## LaPd2Ga (R-3m, No. 166), substitutional zinc on the gallium site, 1 of 8 replaced
BEEF-vdW results
remark: doubtful: it includes the strain energy of another functional's geometry
ΔE_sub: 0.3 eV

## CaGe2 (P-3m1), Hf substituting for Ca (7-fold site), 1 in 12
PET-OMat-S (machine-learned potential) results
ΔE_sub: 1.8 eV

## ScRhAu2 (I4/mmm, No. 139), substitutional hafnium on the scandium site, 1 of 9 replaced
r²SCAN results
ΔE_sub: 0.0 eV

## Ca6SnO8 (Fm-3m, No. 225), substitutional gallium on the tin site, 1 of 4 replaced
r²SCAN results
ΔE_sub: 2.3 eV